DFT results

amorphous Si3N4 with 4.3 NH2 and 4.3 NH per nm², reaction [C2H4S2]H* + Hf(NMe2)4 → [C2H4S2]Hf(NMe2)3* + HNMe2 (Hf(NMe2)4 = tetrakis(dimethylamido)hafnium) at a full inhibitor layer of 1,2-ethanedithiol (bound by ethanedithiol + NH2* → C2H5S2* + NH3; 3.4 per nm²), less one molecule per cell,, 1.16 nm² cell, gas at 10 Pa / transition-state theory on HSE06-D3(BJ)//r2SCAN+rVV10 (remark: not checked against measurements; its edge-sharing tetrahedra may be unusually reactive; one patch of a glass that a learned potential made; the reference layer relaxed to a lower form; the slab has a lower form; with estimated vibrations) / Arrhenius activation energy referenced to the adsorbed state at 250 °C: 0.26 eV / log10 of the surface reaction rate constant relative to the adsorbed state, k in s⁻¹, T = 250 °C: 10.6 / log10 of the reverse rate constant in s⁻¹ at 250 °C: 7.1 / log10 of the reaction probability at 250 °C: -0.7
bare Mo(110), reaction Ta(NtBu)(NMe2)3 → C10H26N4Ta* + H* (by C-H scission; Ta(NtBu)(NMe2)3 = (tert-butylimido)tris(dimethylamido)tantalum) at a full inhibitor layer of (dimethylamino)trimethylsilane (bound by SiMe3(NMe2) → SiC5H14N* + ½ H2; 2.0 per nm²), 1.54 nm² cell, gas at 10 Pa / transition-state theory on r2SCAN+rVV10 (remark: not checked against measurements; with estimated vibrations) / Arrhenius activation energy referenced to the adsorbed state at 250 °C: 1.06 eV / log₁₀ of the Arrhenius prefactor for the surface reaction starting from the adsorbed state, in s⁻¹, at 250 °C: 9.7 / log10 of the surface reaction rate constant relative to the adsorbed state, k in s⁻¹, T = 250 °C: -0.5 / log10 of the reaction probability at 250 °C: -14.9
amorphous HfO2 surface with an OH density of 6.7 nm⁻², reaction O-H* + Hf(NMe2)4 → O-Hf(NMe2)3* + HNMe2 (Hf(NMe2)4 = tetrakis(dimethylamido)hafnium) at a full inhibitor layer of pyrrole (bound by pyrrole + OH* → C4H4N* + H2O; 3.3 per nm²), less one molecule per cell,, 1.19 nm² cell, gas at 10 Pa / transition-state theory on r2SCAN+rVV10 (remark: not checked against measurements; one patch of a glass that a learned potential made; the top may be a constrained point on the way into the layer; with estimated vibrations) / Arrhenius activation energy referenced to the adsorbed state at 250 °C: 0.20 eV / log₁₀ of the Arrhenius prefactor for the surface reaction starting from the adsorbed state, in s⁻¹, at 250 °C: 8.9 / log10 of the surface reaction rate constant relative to the adsorbed state, k in s⁻¹, T = 250 °C: 7.0 / log10 of the reverse rate constant in s⁻¹ at 250 °C: 1.5 / log10 of the reaction probability at 250 °C: -1.6
bare TiN(100) slab, reaction Ru(EtCp)(NC4H4) → C11H12NRu* + H* (by C-H scission, on the surface's metal atoms; Ru(EtCp)(NC4H4) = (ethylcyclopentadienyl)(pyrrolyl)ruthenium) at a full inhibitor layer of aniline (bound by aniline → C6H6N* + ½ H2; 4.5 per nm²), less one molecule per cell,, 1.78 nm² cell, gas at 10 Pa / transition-state theory on optB88-vdW//r2SCAN+rVV10 (remark: not checked against measurements; with estimated vibrations) / Arrhenius activation energy referenced to the adsorbed state at 250 °C: 0.89 eV / log10 of the surface reaction rate constant relative to the adsorbed state, k in s⁻¹, T = 250 °C: 4.5 / log10 of the reaction probability at 250 °C: -7.2